First-principles data

crystal; symmetry; case; functional; remark; result
C20H24N4O10; No. 2; pressure: 1.5 GPa; rVV10; doubtful: the cell isn't fully relaxed; directionally averaged hole effective mass (harmonic mean) 4.018 m_e
Ba6CdAu; I4/mmm; -; PBEsol; -; formation enthalpy -0.23 eV per atom
ErZrCo2 intermetallic; No. 225; ε_biax = -1.5% in the (110) plane; HISS; -; calculated VBM–CBM gap 0.00 eV
In2SnGeGa2Se6; Amm2; +2.25% biaxial strain in the (001) plane; r2SCAN; -; "DOS within ~0.4 eV of E_F 0.379 states/eV per atom; strain energy 6.349 meV atom⁻¹; mean in-plane normal stress in the tension-positive convention 1.664 GPa"